Calculated properties

a-ZrSiO₄, reaction Zr-O + NH3 → Zr-NH2 + H-O of one molecule with one Zr-O bond, transition state, typical 2.19 Å bond, attacked Zr [7 O], leaving O [1 Si, 2 Zr, 102° and 105° to the bond]
functional: r2SCAN+rVV10
remark: a learned potential made the glass; other bonds change too; leaves out any barrier to the bond's final parting
imaginary wavenumber ν̃‡ with the spectator glass atoms fixed: 654 cm^-1
Zr···O separation of the attacked centre and the leaving atom: 2.42 Å
Zr–N distance (attacked atom to the molecule's N): 2.39 Å
d(N_molecule–H_transferred): 1.48 Å
d(O_leaving–H_transferred): 1.09 Å

hydrolysis of the Si–O bond in the SiO₂ cluster model Si(OH)F₂-OSiH₃ by H2O in aqueous solution, associative route in pure H₂O, 6 explicit waters in addition to the reactants
functional: r2SCAN-D4/SMD//B3LYP-D4
remark: this method missed its lab check
Gibbs free energy of association of the separated reactants into the reactant complex at 25 °C: 10.1 kJ mol⁻¹
G(TS1) − G(separated reactants) for Si–O formation at 25 °C: 24.2 kJ mol⁻¹
ΔG of the first intermediate (adduct) vs. separated reactants at 25 °C: 13.7 kJ mol⁻¹
ΔG of TS2 vs. separated reactants (H transfer, 25 °C): 7.9 kJ mol⁻¹
Gibbs energy ΔG of the 2nd intermediate (addition complex) relative to the infinitely separated reactants at 25 °C: 4.1 kJ mol⁻¹
Gibbs energy ΔG at 25 °C of transition state 3 (silicon–oxygen bond cleavage accompanied by hydrogen transfer) referenced to infinitely separated reactants: 27.2 kJ mol⁻¹

rhombohedral Bi₂Se₃, F-on-Se substitution (FSe), 6c site, 3-fold coordinated by bismuth, average site–Bi distance 2.85 Å
functional: r2SCAN+rVV10
QTAIM charge of the F atom with the defect in the +1 charge state: -0.79 e

atomic H adsorbed on Al/Ni-terminated NiAl(110) precovered with 7.5 CH₃ per nm², surface cell area 0.94 nm²
functional: rev-vdW-DF2
remark: this method missed its lab check on clean surfaces; the layer rearranges into a lower form than its reference
ΔE_f (vs. H₂(g)): -0.34 eV
weakening of adsorption relative to the clean surface (positive if weaker): -0.03 eV

molybdenum carbide MoC in P6̄m2, no. 187, Ag diffusing by the vacancy mechanism, on the C sublattice, in a pair with one C vacancy
functional: PBEsol on r2SCAN geometries
remark: not checked against measurements; an upper bound; activation energies built on it missed their lab check
migration energy in the (001) plane: 2.77 eV
upper-bound activation energy for migration in three dimensions: 4.54 eV
highest saddle-point energy for solute jumps, relative to the most stable solute–vacancy pair: 1.57 eV

gas-phase reaction Hf(CH3)2Cp2 + SiH(OSiH3)3 → Hf(Si(OSiH3)3)(CH3)2Cp + CpH, second reactant: a molecular model of a hydride; surface modeled: silica
functional: ωB97X-D3(BJ)
remark: the new group bends back onto the metal, which a surface may not allow
r_Hf–Si (new bond in product 1): 2.66 Å
BO_Mayer(Hf–Si) of the new bond in product 1: 0.73
q_Hf (Hirshfeld, product 1): 0.56 e

amorphous In-Zn oxide (In:Zn = 5:1), O atom (bonded to 4 In at 2.12 to 2.40 Å), defect-free, quenched sample 7
functional: DFT-r2SCAN
remark: such values missed their lab check; a learned potential made the glass
¹⁷O QCC (C_Q): 2.66 MHz
η (EFG): 0.36

bare TiO₂ anatase (101) surface, surface Ti atom (bonded to 5 O, and to F of the adsorbate; 0.6 Å below the adsorbate-free surface's top heavy atom) beside reacted ClF3 (split into ClF2 (on O) and F (on Ti)), areal coverage of 0.86 per square nanometer
functional: r2SCAN on r2SCAN+rVV10 geometries
remark: other products may be lower; less sure, as electrons probably drifted into a level that the hole pulls down
QTAIM charge of Ti in the presence of the core hole, including the hole's charge: 2.15 e

densified vitreous SiO₂, reaction Si-O + HCl → Si-Cl + H-O of one molecule with one Si-O bond, a single typical 1.63 Å bond between the attacked Si (bound to 4 O) and the leaving O (bound to 2 Si, bond angle 124°)
functional: r2SCAN+rVV10
remark: this method missed its lab check on reaction energies; the glass is a bond-switching model; the attacked bond doesn't fully break
free energy change of the reaction at 25 °C with every gaseous species at 1 bar: 2.42 eV
free energy change of the reaction at 400 °C with every gaseous species at 1 bar: 3.04 eV
free energy change of the reaction at 900 °C with every gaseous species at 1 bar: 3.83 eV

gaseous InF, name: indium monofluoride
functional: binary-encounter-Bethe (BEB) theory on G0W0 levels//ωB97X-D3(BJ)
remark: not checked against measurements
total electron-impact ionization cross section at 12 eV: 0.246 Å²
total electron-impact ionization cross section at 15 eV: 0.843 Å²
total electron-impact ionization cross section at 20 eV: 1.87 Å²
total electron-impact ionization cross section at 30 eV: 3.32 Å²
total electron-impact ionization cross section at 50 eV: 4.88 Å²
total electron-impact ionization cross section at 70 eV: 5.43 Å²

gaseous AlPhCl, name: chloro(phenyl)aluminium
functional: binary-encounter-Bethe (BEB) theory on G0W0 levels//ωB97X-D3(BJ)
remark: not checked against measurements
position of the maximum in the electron ionisation cross-section: 66 eV

amorphous In-Ga-Zn oxide (In:Ga:Zn = 10:1:1), O atom (bonded to 4 In; 3.08 Å from the defect) at interstitial H (charge -1; as a hydroxyl; nearest metals In at 2.4 Å, In at 2.5 Å, In at 2.7 Å, In at 2.9 Å and Ga at 3.2 Å)
functional: DFT-r2SCAN
remark: such values missed their lab check; a learned potential made the glass; it may ionize in a larger cell; metals trap two of the electrons, and in HSE06 such forms are almost never as stable as charge +1; includes a lasting rearrangement of the glass; the sign means little, as η is near 1
¹⁷O QCC (C_Q): -3.35 MHz
η (EFG): 0.92

surface reaction CO(ads) → C(ads) + O(ads) on Ir(111) with CO preadsorbed at a coverage of 7.8 nm⁻², surface cell area 1.03 nm²
functional: harmonic transition-state theory on r2SCAN+rVV10//rev-vdW-DF2
remark: the same calculation in rev-vdW-DF2 missed its lab check on clean surfaces' barriers; the layer rearranges into a higher form than its reference, and a lower one may exist
log₁₀ of the forward rate constant k_f (s⁻¹) at 200 °C: -23.7
log₁₀ of the forward rate constant k_f (s⁻¹) at 300 °C: -17.4
log₁₀ of the forward rate constant k_f (s⁻¹) at 400 °C: -13.0
common logarithm of the rate constant of the back reaction in s⁻¹ per site, at 300 °C and unit coverages: -4.9
log10 of the reactive sticking probability at 300 °C, assuming no blocking by the layer: -17.5

the aqueous conversion of [Ba(H2O)9]²⁺ (tricapped trigonal prismatic, singlet) to [Ba(H2O)7]²⁺ (capped trigonal prismatic, singlet), balanced by liquid water
functional: r2SCAN-D4/SMD//B3LYP-D4 with no outer waters
remark: not checked against measurements
ΔG° at 25 °C: 5.3 kJ mol⁻¹

gaseous ScCl3(py), name: trichloro(pyridine)scandium
functional: G0W0@ωB97X-D3(BJ)//ωB97X-D3(BJ)
remark: not checked against measurements
binding energy of the occupied level numbered 13 from the HOMO, degenerate sets counted once: 17.5 eV
binding energy of the occupied level numbered 14 from the HOMO, degenerate sets counted once: 17.6 eV
binding energy of the occupied level numbered 15 from the HOMO, degenerate sets counted once: 19.2 eV
binding energy of the occupied level numbered 16 from the HOMO, degenerate sets counted once: 22.0 eV
binding energy of the occupied level numbered 17 from the HOMO, degenerate sets counted once: 23.5 eV
binding energy of the occupied level numbered 18 from the HOMO, degenerate sets counted once: 25.7 eV

In vacancy near the interface of pseudomorphic In₀.₅Ga₀.₅As on InP(001), 0.8 Å into the InP from interface 1, at a site bonded to 2 As + 2 P, Fermi level at the VBM of In0.5Ga0.5As, against tetragonal In
functional: HISS
remark: one site in one model; the defect moves or rebonds away from this site; not converged with the cell's size; a hybrid's energy for a metal is a doubtful reference; not checked against measurements
ΔH_f (q = +1): 3.41 eV